[optB88-vdW] rhombohedral ZnSiS3 in R3m, 2D form, 2L: cleavage energy = 0.5 J/m²
[HSE06] tantalum mononitride, slab model of the (10-10) surface, approximately 8 Å thick, with W on the outermost Ta sites: calculated E_gap = 0.0 eV
[HSE06@PBE] orthorhombic magnesium zirconium oxide (Mg2ZrO4) in Imma: calculated largest Eg near the Fermi energy = 5.905 eV, calculated energy separation between the highest filled and lowest empty states = 5.905 eV
[PBEsol] trigonal magnesium cadmium zinc oxide (MgCdZnO3) in P3m1, (11-20) surface plane, thickness t = 5.0 Å: calculated minimum direct energy gap = 1.637 eV
[LDA] cubic germanium antimonide(001) slab in Fm-3m, thickness t = 11.4 Å: work function Φ = 4.8 eV
[LDA] Sn2SSe, sheet: unit-cell parameter a = 4.121 Å, nearest-neighbor distance averaged over all atoms = 2.612 Å, thickness between the outermost atoms = 2.709 Å, mean S NN distance = 2.552 Å
[PET-MAD-S 1.6 (machine-learned potential)] monoclinic ordered Sc0.5In0.5N in C2/m: K0 = 193 GPa
[PBE0@PBE] rhombohedral BiSbBr6 in R3, 2D form, layer count 1: IP = 7.7 eV